{"formula": "intermediate in the aqueous cleavage of the Si-N bond of Si(NHSiH3)(OSiH3)(OH)-NHSiH3 (a cluster model of silicon oxynitride) by H3PO4", "case": "3 further explicit waters, etchant at 1 mol/L, associative path; at this point: adduct", "xc": "ωB97M-V/SMD//B3LYP-D4", "Wiberg bond order (WBO) of the silicon–nitrogen bond to the leaving group": 0.41, "net atomic charge of the silicon centre from intrinsic atomic orbitals [e]": 1.79, "intrinsic atomic orbital (IAO) charge of the departing nitrogen [e]": -0.93}
{"formula": "polar orthorhombic HfO₂ with Ce substituting for 6.25% of the cations", "case": "one Hf₃₀Ce₂O₆₄ quasi-random supercell as a single-domain (111) film, equibiaxial strain of +1%, Voigt axes set with 1 on the long axis and 3 on the polarization vector counted from the fluorite structure", "xc": "PBEsol", "remark": "not checked against measurements", "C44 [GPa]": 85, "C55 [GPa]": 79, "C66 [GPa]": 118}
{"formula": "aqueous-phase scission of the silicon–oxygen bond in Si(OH)₃-OSiH₃ (a molecular model for SiO₂) by the HF₂⁻ ion", "case": "2 additional explicit H₂O, etchant at 1 mol L⁻¹, associative reaction path", "xc": "ωB97M-V/SMD//B3LYP-D4", "remark": "this method missed its lab check", "electronic energy of the product complex relative to the isolated reactants [kJ mol⁻¹]": -61.1}
{"formula": "a-In–Ga–Zn–O with cation ratio In:Ga:Zn = 1:2:1", "case": "O atom (bonded to 3 Ga; 3.50 Å from the defect) at interstitial H (charge +1; as a hydroxyl; nearest metals Zn at 2.4 Å, Ga at 2.4 Å, In at 2.4 Å, Ga at 2.8 Å and In at 2.8 Å)", "xc": "LAK on r2SCAN geometries", "remark": "such values missed their lab check; a learned potential made the glass", "C_Q(¹⁷O) [MHz]": 5.33}
{"formula": "aluminum nitride AlN", "case": "H-vacancy pair (Hᵢ–V_N), charge +1, spin 1/2, about C1 symmetry, nucleus: N with 4 Al at 1.86 to 1.89 Å, 1.86 Å from the atom with the most spin, mean of 2 alike", "xc": "r2SCAN on HSE06 geometries", "remark": "this charge is never the stable one; in a test radical the isotropic part was over 25% off the all-electron value", "isotropic part of the nitrogen-14 hyperfine tensor [MHz]": 18.6, "nitrogen-14 anisotropic hyperfine parameter (A∥ − a)/2 [MHz]": 2.43}
{"formula": "nonpolar orthorhombic Pbcn polymorph of Hf₀.₇₅Zr₀.₂₅O₂", "case": "zero stress, one Hf₂₄Zr₈O₆₄ special quasirandom structure (SQS)", "xc": "LDA", "remark": "not checked against measurements", "total energy relative to the ferroelectric orthorhombic phase (Pca21) [meV per formula unit]": 133.8}
{"formula": "the reaction CH3C(O)2CHC(CH3)O* + O* → CH3C(O)2CHC(CH2)O* + OH* on Mo(111)", "xc": "harmonic transition-state theory on r2SCAN+rVV10//rev-vdW-DF2", "remark": "the same calculation in rev-vdW-DF2 missed its lab check on barriers", "log10(kf/s⁻¹) at 200 °C, per site at unit coverages": 7.5, "log10(kf/s⁻¹) at 300 °C, per site at unit coverages": 8.4, "log10(kf/s⁻¹) at 400 °C, per site at unit coverages": 9.0, "log10 of the backward rate constant in site⁻¹ s⁻¹ at 300 °C and unit coverages": 10.4}
{"formula": "InGaZnO4", "sg": "P2/m", "case": "interstitial O, with its cations ordered, net spin 0 μB at charge +2 and 1 μB at charge +1", "xc": "HISS", "remark": "one vibration describes it poorly; the carrier changes its orbital on the way; such barriers missed their lab check, and real ones can be far lower", "classical barrier for hole capture at charge state +1 (configuration-coordinate diagram) [eV]": 1.14}
{"formula": "the gas-phase ion-pair formation e⁻ + IrO2F → IrO2⁺ + F⁻ + e⁻", "xc": "r2SCAN-D4//ωB97X-D3(BJ)", "remark": "not checked against measurements", "thermodynamic threshold energy at 0 K [eV]": 11.53}
{"formula": "monoclinic HfO2", "sg": "P21/c", "case": "Al on Hf's site next to interstitial F, charge -1, spin 1/2, about C1 symmetry, nucleus: O with 1 O at 2.07 Å and 3 Hf at 2.08 to 2.16 Å, 2.07 Å from the atom with the most spin", "xc": "PBEsol on HSE06 geometries", "remark": "this charge is never the stable one", "isotropic ¹⁷O hyperfine constant A_iso [MHz]": -34.7, "b(¹⁷O) in A∥ = a + 2b [MHz]": -57.8, "CQ(¹⁷O) [MHz]": -3.96, "N↑ − N↓ in the atom's Voronoi cell [electrons]": 0.358}
{"formula": "a-Al₂O₃ (7.2 OH/nm²)", "case": "reaction O-H* + MoCl5 → O-MoCl4* + HCl at a full inhibitor layer of dichlorodimethylsilane (bound by SiMe2Cl2 + H* → SiC2H6Cl* + HCl; 3.6 per nm²), less one molecule per cell,, 1.11 nm² supercell, gas pressure 10 Pa", "xc": "transition-state theory on optB88-vdW//r2SCAN+rVV10", "remark": "not checked against measurements; one patch of a glass that a learned potential made; the slab has a lower form; with estimated vibrations", "Arrhenius parameter Ea for the rate constant from the adsorbed state at 400 °C [eV]": 1.17, "log10(k/s⁻¹) from the adsorbed state at 400 °C": 3.0, "log10 of the reverse rate constant in s⁻¹ at 400 °C": 10.8, "log10 of the reaction probability per surface collision at 400 °C": -8.1}
{"formula": "Si₀.₅Ge₀.₅(100)-(2×1):Cl (one Cl per dimer atom)", "case": "etch step (*Ge)SiCl3 → *GeCl + SiCl2(g) (SiCl2 leaving; once the site has reacted with 2 HCl), starting coordination of the Si site: 3 Cl at 2.03, 2.03, 2.04 Å + 1 Ge at 2.43 Å, scissile bonds 2.03 and 2.43 Å, A_cell = 1.22 nm²", "xc": "r2SCAN+rVV10", "remark": "includes the strain of a crowded layer; one random arrangement of the alloy; so low a frequency is only rough", "transition-state imaginary frequency ν‡ (lower limit) [1/cm]": 139}
{"formula": "polar orthorhombic (Pca21) HfO2 with Gd on 6.25% of the cation sites and compensating vacancies on 1.56% of the O sites", "case": "(001) film at -2% biaxial strain, one quasi-random Hf30Gd2O63 cell, single domain, axis 1 the long one and 3 along the polarization as counted from fluorite", "xc": "r2SCAN", "remark": "not checked against measurements", "e33 piezoelectric coefficient [C/m²]": -0.75, "e31 piezoelectric coefficient [C/m²]": -0.87, "e32 piezoelectric coefficient [C/m²]": -1.45, "e15 piezoelectric coefficient [C/m²]": -0.04, "e24 piezoelectric coefficient [C/m²]": 0.74}
{"formula": "gas-phase reaction SiH2(py) → SiH2 + pyridine", "case": "py: pyridine", "xc": "PBE0-D3(BJ)", "r(Si-N), leaving ligand, reactant geometry [Å]": 1.931, "overall Wiberg-Mayer bond order between the leaving ligand and the rest of the complex": 0.65, "compliance-based force constant of the bond that breaks [N/m]": 137, "q_Bader(leaving ligand) in the reactant [e]": -0.09, "vertical electronic dissociation energy (unrelaxed fragments) [kJ mol⁻¹]": 161}
{"formula": "gas-phase ion-pair formation e⁻ + Hacnac → CH3NHC(CH3)CHCO⁺ + CH3⁻ + e⁻", "case": "parent molecule: 4-methylamino-3-penten-2-one", "xc": "r2SCAN-D4//ωB97X-D3(BJ)", "remark": "not checked against measurements", "thermodynamic threshold energy at 0 K [eV]": 9.06}
{"formula": "the gas-phase reaction Al(N(CH3)2)Cl2 → AlCl2 + N(CH3)2", "xc": "a collision-limit estimate on ωB97M-V//PBE0-D3(BJ) with Lindemann falloff", "remark": "not checked against measurements", "log10 of the upper-bound rate coefficient in s⁻¹ (300 °C, 100 Pa N₂ buffer gas)": -16.2}
{"formula": "zinc oxide ZnO", "case": "interstitial Ag atom, at the chemical-potential limit giving the lowest formation energy, Δμ(Ag) = 0 eV (elemental reference)", "xc": "r2SCAN with HSE06 band edges", "remark": "a lower state may be missing; not checked against measurements", "E_form at the VBM (q = +1) [eV]": 1.70, "formation energy (EF = Eg/2) [eV]": 2.97}
{"formula": "InAs (space group F-43m) doped with 5.6×10²⁰ cm⁻³ Ge occupying 3.12% of the As sublattice", "case": "ordered neutral dopants, r2SCAN+rVV10 lattice parameters of the pristine host, spin-orbit coupling neglected", "xc": "TASK on r2SCAN geometries", "remark": "not checked against measurements", "theoretical EC − EV of the undoped host [eV]": 0.673}
{"formula": "methylated amorphous SiO₂ with 2.8 × 10¹⁴ Si-CH₃/cm² and 1.4 × 10¹⁴ OH/cm² (SiOCH model)", "case": "reaction EtSH → SEt* + H* (by S-H scission, opening one of the surface's Si-O bonds; EtSH = ethanethiol), 1.45 nm² supercell, gas pressure 10 Pa", "xc": "transition-state theory on rev-vdW-DF2//r2SCAN+rVV10", "remark": "this method missed its lab check on sticking probabilities; one patch of a glass that a learned potential made; the slab may have a lower form", "Arrhenius parameter Ea for the rate constant from the adsorbed state at 250 °C [eV]": 1.46, "log10(k/s⁻¹) from the adsorbed state at 250 °C": -3.0, "log10 of the reverse rate constant in s⁻¹ at 250 °C": 3.6, "base-10 logarithm of the per-site forward rate in s⁻¹ at 250 °C, assuming no reverse reaction": -9.8}
{"formula": "cubic Y₂O₃", "sg": "Ia3̄, cubic", "case": "B incorporated on the Y sublattice, lattice site of multiplicity 8 and Wyckoff letter a, bonded to 6 O, bond lengths averaging 2.28 Å", "xc": "r2SCAN with HSE06 band edges + a polaron self-interaction correction", "remark": "the host's gap may be too narrow; the carriers probably lie mostly on the host's atoms", "E(1+/0) - E_VBM [eV]": 1.37, "E_CBM - E(1+/0) [eV]": 4.28}
{"formula": "adsorbed manganese cluster of 5 atoms on single-layer WS₂", "case": "most stable configuration found, no reaction with the surface", "xc": "rev-vdW-DF2", "remark": "the same calculation in r2SCAN+rVV10 missed its lab check", "binding energy per atom relative to isolated adatoms (positive = bound) [eV]": 1.20, "energy cost of splitting off one atom as an isolated adatom [eV]": 1.77, "cluster binding energy per atom with respect to atoms in vacuum (> 0 if bound) [eV]": 1.83}
{"formula": "gallium nitride GaN", "sg": "P6₃mc, hexagonal", "case": "H_N at the perfect basal screw dislocation, Burgers vector 1/3⟨11-20⟩, line along ⟨11-20⟩, core structure: shuffle set, in the middle of a six-membered ring, one defect per 12.7 Å of line", "xc": "r2SCAN", "remark": "this method missed its lab check in Si", "segregation energy to the dislocation with EF at VBM + 0.16 eV, sign chosen so that positive means attraction [eV]": 1.76, "segregation energy to the dislocation with EF at VBM + 2.15 eV, sign chosen so that positive means attraction [eV]": 2.71}
{"formula": "C at the (10-11)[1-210] symmetric tilt grain boundary in hcp Ru", "case": "interstitial, 1.52 solute atoms per nm²", "xc": "r2SCAN", "shortest C-Ru contact [Å]": 1.99, "C solute Bader net charge [e]": -0.85, "expansion normal to the boundary relative to the clean boundary [Å]": 0.06}
{"formula": "a-Ga-Zn-O (cation ratio Ga:Zn = 1:2)", "case": "Zn atom (bonded to 4 O; 3.36 Å from the defect) at interstitial H (charge +1; as a hydroxyl; nearest metals Zn at 2.5 Å, Zn at 2.7 Å, Zn at 2.8 Å, Ga at 2.8 Å and Ga at 3.1 Å)", "xc": "r2SCAN", "remark": "such values missed their lab check; a learned potential made the glass; includes a lasting rearrangement of the glass", "⁶⁷Zn quadrupole coupling constant (C_Q) [MHz]": -21.2, "asymmetry ηQ of the quadrupole coupling tensor": 0.73}
{"formula": "aqueous cleavage of the Si-F bond of Si(OSiH3)2(OH)-F (a cluster model of fluorinated SiO2) by water", "case": "pure water, 3 explicit water molecules added, associative alternative to the lowest pathway identified", "xc": "PBE0-D3(BJ)/SMD//B3LYP-D4", "remark": "this method missed its lab check", "maximum Gibbs energy rise from the reactants or any minimum to a later transition state at 25 °C [kJ mol⁻¹]": 74.3}
{"formula": "a-In–Ga–Zn–O with cation ratio In:Ga:Zn = 2:1:2", "case": "In atom (bonded to 5 O; to 6 O without the defect; 2.45 Å from the defect) at an O vacancy (charge 0; the missing O was bonded to 2 In and 2 Zn; nearest metals Zn at 1.8 Å, In at 1.9 Å, Zn at 2.2 Å, In at 2.5 Å and In at 2.9 Å)", "xc": "LAK on r2SCAN geometries", "remark": "such values missed their lab check, which had only other elements; a learned potential made the glass; it may ionize in a larger cell", "C_Q(¹¹⁵In) [MHz]": 267}
{"formula": "R3m-phase InGaZnO₄ doped on the In site at W/(W + In) = 25 at.% (3.1×10²¹ W atoms/cm³)", "case": "non-SOC calculation, crystal with distinct Ga and Zn layers, ordered array of charge-neutral dopants, undoped lattice constants from r2SCAN", "xc": "TASK on r2SCAN geometries", "remark": "not checked against measurements", "theoretical EC − EV of the undoped host [eV]": 2.669}
{"formula": "a-In–Ga–Zn–O with cation ratio In:Ga:Zn = 4:1:1", "case": "O atom (bonded to 2 In and 1 Ga; 2.77 Å from the defect) at an O vacancy holding two H (charge 0; as two H on metals; the missing O was bonded to 4 In; nearest metals In at 2.2 Å, In at 2.2 Å, In at 2.2 Å, In at 2.3 Å and In at 3.7 Å)", "xc": "HSE06 on r2SCAN geometries", "remark": "such values missed their lab check; a learned potential made the glass; includes a lasting rearrangement of the glass", "C_Q(¹⁷O) [MHz]": 6.42}
{"formula": "Cu(100) with 5.9 Cl per nm² on its terrace", "case": "etch step *CuCl + *Cl → CuCl2(g) (the Cu is an adatom, and takes Cl from the terrace), 1.01 nm² cell", "xc": "rev-vdW-DF2//r2SCAN+rVV10", "remark": "not checked against measurements; its electronic state is in doubt; the open-shell product is less sure", "overall barrier height with desorption, max(Ej − Ei) for state j after state i [eV]": 3.16}
{"formula": "oxygen substituting for nitrogen at the 180-degree domain wall on (101̄0) in wurtzite GaN", "case": "IDB* (zigzag) domain wall, total defect charge q = +1, one per 99 Å² of wall area, no bowing or kinks during wall motion", "xc": "r2SCAN+rVV10", "remark": "not checked against measurements; the path didn't fully converge; uncorrected for its images' field, which can attract the wall", "activation energy of the single wall step that crosses the defect, taken in the easier direction [eV]": 3.124, "barrier to the wall stepping through the defect in the less favorable direction [eV]": 3.400, "overall barrier to wall passage through the defect, lower-barrier direction [eV]": 3.639, "Ea for domain-wall motion past the defect (overall, hard direction) [eV]": 3.651}
{"formula": "freestanding (110)-oriented film of rocksalt MgO (Fm-3m, 10 cation layers thick)", "case": "biaxially strained by +2%, no adsorbates", "xc": "r2SCAN+rVV10", "remark": "the same calculation in HSE06 missed its lab check; the k-mesh can miss a band edge", "IP (bulk VBM, average of both sides) [eV]": 5.73}
{"formula": "the gas-phase dissociation SnMe2(OH)2 → SnMe(OH)2 + CH3", "xc": "CCSD(T)//ωB97X-D3(BJ)", "remark": "not checked against measurements", "bond dissociation energy D_0 [eV]": 2.95}